Calculated properties

Formula  Symmetry  System  Method  Remark  Result
CuZnGaSe3  Cm  (010) surface, 4.0 Å film  hybrid DFT (HSE06)  -  electron affinity 3.21 eV
Pd2GdSiGe  Cmcm  -  DFT (PBEsol)  -  avg. distance from Ge to its 5 NNs 2.490 angstrom
Sn2Cu  Fm-3m  -  DFT (LDA)  doubtful  DOS within ~0.4 eV of E_F 0.475 states/eV per atom
IrGe4  Ccce  (001) surface, 8.5 Å film  optB88-vdW  -  workfunction 4.65 eV